## ZrCuZn2 in F-43m, on the lattice of ZrAuZn2
rSCAN results
average DOS within approximately ±0.2 eV of the Fermi level: 0.370 states/eV per atom
mean carrier speed at the Fermi energy: 6.408 10⁵ m/s

## Mo-Ru compound Mo3Ru in Pm-3n
HSEsol+SOC results
average DOS within approximately ±0.2 eV of the Fermi level: 0.846 states/eV per atom

## NbTi3C2N2 in Cmmm
AM05 results
average DOS within approximately ±0.2 eV of the Fermi level: 0.366 states/eV per atom

## Ti2SSe2Te in P3m1
LDA (VWN) results
average DOS within approximately ±0.2 eV of the Fermi level: 0.401 states/eV per atom

## Ca2Pd3Si in R-3m, +2% biaxial strain in the (11-20) plane
r²SCAN results
average DOS within approximately ±0.2 eV of the Fermi level: 0.288 states/eV per atom
E(ε) − E(0): 8.931 meV per atom
mean in-plane stress σ∥ (positive = tensile): 3.733 GPa

## B2NP in R3m, +0.75% biaxial strain in the (0001) plane
SOGGA results
average DOS within approximately ±0.2 eV of the Fermi level: 0.024 states/eV per atom
E(ε) − E(0): 1.367 meV per atom
mean in-plane stress σ∥ (positive = tensile): 3.687 GPa

## Zr3Mg2 in R-3m
vdW-DF-C09 results
average DOS within approximately ±0.2 eV of the Fermi level: 1.382 states/eV per atom

## strontium iron rhodium phosphide SrFeRhP2 in I-4m2
optB88-vdW results
average DOS within approximately ±0.2 eV of the Fermi level: 0.423 states/eV per atom
Voigt–Reuss–Hill shear modulus: 47.75 GPa
modulus of elasticity (Hill average): 122.5 GPa
C11: 205.3 GPa
C12: 79.94 GPa
C13: 56.11 GPa

## Nb-Ni-Ga compound Nb6NiGa in Pm-3
HSE03 results
average DOS within approximately ±0.2 eV of the Fermi level: 1.249 states/eV per atom

## TiNbVW in F-43m, at 6 GPa
r2SCAN+D3(BJ) results
average DOS within approximately ±0.2 eV of the Fermi level: 1.523 states/eV per atom
mean carrier speed at the Fermi energy: 4.071 10⁵ m/s

## Sc2PBi in P6_3/mmc
LDA results
remark: doubtful: it relaxed to a cell whose proportions differ from the given one's by over 8%
average DOS within approximately ±0.2 eV of the Fermi level: 0.670 states/eV per atom

## Ti3Zr3Si2P in P-62m
r²SCAN results
average DOS within approximately ±0.2 eV of the Fermi level: 0.352 states/eV per atom